{"formula": "intermetallic SrPt2GaAl", "sg": "I-4m2, no. 119", "case": "(100) face, 8.4 Å thick film", "xc": "HSE06", "density of electronic states g(E) within roughly 0.2 eV on either side of the Fermi level [states/eV per atom]": 0.361}
{"formula": "TiSn3S6Se2", "sg": "R-3m, no. 166", "xc": "HLE17", "median energy of optical excitations [eV]": 3.626}
{"formula": "intermetallic MnFeCoPd8", "sg": "Cm, no. 8", "xc": "PBEsol", "ρ_calc [g/cm3]": 11.07, "average nearest-neighbor distance [angstrom]": 2.621, "lattice parameter along the a axis [angstrom]": 13.80, "lattice constant b [angstrom]": 3.819, "cell length c [angstrom]": 6.005, "angle between the a and c axes of the conventional cell [deg]": 104.6}
{"formula": "niobium telluride (Nb5Te4)", "sg": "I4/m, no. 87", "xc": "OFR2", "density of electronic states g(E) within roughly 0.4 eV on either side of the Fermi level [states/eV per atom]": 0.644}
{"formula": "intermetallic Ir6CoGa5", "sg": "Immm, no. 71", "case": "(001) face, 6.4 Å thick film", "xc": "HSE06", "remark": "doubtful", "vacuum work function [eV]": 4.96}
{"formula": "TaNbW6", "sg": "Imm2", "xc": "HSE12s", "theoretical Eg [eV]": 0.00}
{"formula": "magnesium scandium nitride (MgSc2N)", "sg": "P63/mmc, no. 194", "case": "(10-10) face, 5.5 Å thick film", "xc": "r²SCAN+rVV10", "vacuum work function [eV]": 3.24}
{"formula": "Ti2IrRh5", "sg": "I4/mmm", "xc": "r²SCAN", "density of electronic states g(E) within roughly 0.4 eV on either side of the Fermi level [states/eV per atom]": 0.823, "energy relative to the composition-weighted average of TiIr3 and TiRh3 in their Pm-3m forms [meV atom⁻¹]": -3.157}
{"formula": "Rb5CoTeO2", "sg": "P4/mmm", "case": "Ca substituting for Rb (10-fold site), 1 in 20", "xc": "PBEsol", "remark": "doubtful: the moment doesn't fit the electron count, so bands are partly filled on this k-mesh", "total spin magnetic moment of the cell [Bohr magnetons]": 8.238, "largest local magnetic moment (spin contribution) [Bohr magnetons]": 1.638}
{"formula": "Ta4CS5", "sg": "C2/m, no. 12", "case": "(100) face, 7.3 Å thick film", "xc": "MS1", "remark": "doubtful", "vacuum work function [eV]": 4.12}
{"formula": "cobalt ruthenium phosphide (CoRuP2)", "sg": "P21/m, no. 11", "xc": "r²SCAN+rVV10", "density of electronic states g(E) within roughly 0.2 eV on either side of the Fermi level [states/eV per atom]": 0.298}
{"formula": "Sc3RhPd2Ga3", "sg": "P-62m", "case": "neutral Rh-on-Sc antisite, 27-atom cell", "xc": "SG4", "density of electronic states g(E) within roughly 0.4 eV on either side of the Fermi level [states/eV per atom]": 0.584}
{"formula": "MoNiCu", "sg": "P-6m2", "case": "neutral Ni vacancy, 36-atom cell, from the pure elements", "xc": "PBEsol", "formation energy E_f [eV]": 2.30}
{"formula": "yttrium titanium niobium silicide (Y2TiNbSi2)", "sg": "P-4m2, no. 115", "case": "neutral silicon vacancy (V_Si), 24 atoms per supercell", "xc": "r²SCAN", "average outward displacement of the defect's nearest neighbors [angstrom]": 0.011, "largest host-atom relaxation distance [angstrom]": 0.040}
{"formula": "intermetallic BaPtBi3", "sg": "Pmn21, no. 31", "case": "(010) face, 13.1 Å thick film", "xc": "vdW-DF3-opt2", "vacuum work function [eV]": 3.43}
{"formula": "rubidium chromium selenide (RbCrSe2)", "sg": "R3m, no. 160", "case": "(11-20) face, 5.7 Å thick film", "xc": "PBEsol", "net magnetic moment μ [μB/atom]": 0.58}
{"formula": "Ca8Sb5Te", "sg": "I-4, no. 82", "case": "antimony-site tin (Sn_Sb) (site 1 of 2), site fraction 1/10", "xc": "BEEF-vdW", "remark": "doubtful: it includes the strain energy of another functional's geometry", "substitution energy [eV]": 1.31}
{"formula": "TlCr5Se8", "sg": "P-1", "case": "Ni substituting for Cr (site 1 of 3), 1 in 10", "xc": "r²SCAN", "total spin magnetic moment of the cell [Bohr magnetons]": 28, "largest local magnetic moment (spin contribution) [Bohr magnetons]": 3.099}
{"formula": "PbPo", "sg": "Fm-3m, no. 225", "case": "(110) face, 11.6 Å thick film", "xc": "HSE06", "remark": "doubtful: it includes the strain energy of another functional's geometry", "specific surface energy [J/m2]": 0.35}
{"formula": "intermetallic BaIn3Bi", "case": "(100) film, around 7 angstroms thick, outermost indium swapped out for lead", "xc": "HSE06", "vacuum work function [eV]": 3.27}
{"formula": "intermetallic TaNi2Au", "sg": "Fmmm, no. 69", "xc": "EAM (force field)", "bulk modulus [GPa]": 157}
{"formula": "Pb5Se4Te", "sg": "Immm, no. 71", "xc": "BEEF-vdW", "theoretical Eg [eV]": 0.45}
{"formula": "Ba2Zn2SiSn", "sg": "P-6m2, no. 187", "case": "(11-20) face, 6.7 Å thick film", "xc": "LDA", "vacuum work function [eV]": 2.95}
{"formula": "potassium titanium chloride (K3TiCl6)", "sg": "R-3, no. 148", "xc": "PET-OMat-S (machine-learned potential)", "Hill-averaged shear modulus GH [GPa]": 6.55, "E_VRH [GPa]": 17.25, "elastic modulus C11 [GPa]": 28.04, "elastic modulus C12 [GPa]": 13.34, "elastic modulus C13 [GPa]": 9.87, "elastic modulus C33 [GPa]": 21.06}
{"formula": "intermetallic FeCu8", "sg": "I4/mmm, no. 139", "case": "(001) face, 5.3 Å thick film", "xc": "HSE06", "remark": "not the ground state", "net magnetic moment μ [μB/atom]": 0.36}
{"formula": "Ga6PAs4Sb", "sg": "Cm, no. 8", "case": "neutral antisite phosphorus on the arsenic sublattice (P_As) (site 2 of 4), 36-atom cell, μi = μi(pure element)", "xc": "PBEsol", "formation energy E_f [eV]": -0.15}
{"formula": "intermetallic Rh4Al", "sg": "I4/m, no. 87", "case": "(110) face, 4.2 Å thick film", "xc": "HSE06", "vacuum work function [eV]": 4.47}
{"formula": "In2SSe2", "sg": "C2/m", "case": "sheet, 2 layers", "xc": "LDA", "remark": "doubtful", "directional harmonic mean hole mass ⟨1/mh*⟩⁻¹ [mₑ]": 0.265}
{"formula": "intermetallic CaMg2Cu2", "sg": "Cmc21, no. 36", "case": "(010) face, 9.0 Å thick film", "xc": "HSE06", "theoretical Eg [eV]": 0.00}
{"formula": "magnesium nickel phosphide (MgNi4P2)", "sg": "R-3m, no. 166", "xc": "PBEsol", "density of electronic states g(E) within roughly 0.2 eV on either side of the Fermi level [states/eV per atom]": 0.554, "Hill-averaged shear modulus GH [GPa]": 46.29, "E_VRH [GPa]": 124.0, "elastic modulus C11 [GPa]": 284.3, "elastic modulus C12 [GPa]": 133.2, "elastic modulus C13 [GPa]": 86.31}
{"formula": "chromium tin sulfide (Cr4SnS8)", "sg": "F-43m, no. 216", "case": "(001) face, 10.0 Å thick film", "xc": "HSE12s", "remark": "doubtful: it includes the strain energy of another functional's geometry", "specific surface energy [J/m2]": 0.29}
{"formula": "iridium oxide (IrO3)", "sg": "R-3c, no. 167", "xc": "r²SCAN+D3(BJ)-ATM", "density of electronic states g(E) within roughly 0.2 eV on either side of the Fermi level [states/eV per atom]": 0.451}